r2SCAN+rVV10 gives the etch step (*O)3Si(OH) + H2O(g) + H2O(g) → (*O)2Si(OH)2 + *OH + H2O(g) (H2O breaking the Si-O back bond, with a second H2O as the proton's relay) on amorphous SiO2 with 4.1 OH per nm² (at the Si that starts bonded to O at 1.60, O at 1.63, O at 1.64 and O at 1.64 Å, whose 1.64 Å bond breaks, 1.45 nm² cell) (remark: one patch of a glass that a learned potential made; one site of one small amorphous model; the surface is metastable, as it has a lower form) a highest occupied level of the slab (after the step, with any gaseous product gone, relative to vacuum) of -8.18 eV, a lowest unoccupied level of the slab (after the step, with any gaseous product gone, relative to vacuum) of -2.01 eV and a change in the cell's outward dipole (after the step, with any gaseous product gone, from the surface before the step) of -0.14 e Å.
r2SCAN+rVV10 predicts that an inhibitor layer of butanethiol (bound by BuSH + NH2* → C4H9S* + NH3) on (NH$_2$ + H)/Si(100)-(2×1) (1 NH$_2$ and 1 H per dimer, all NH$_2$ on the same side of the row) (surface cell area 1.18 nm², 0.8 molecules nm⁻²) (remark: this layer may not form) has a highest occupied level of the slab (relative to vacuum) of -4.51 eV and a lowest unoccupied level of the slab (relative to vacuum) of -2.94 eV.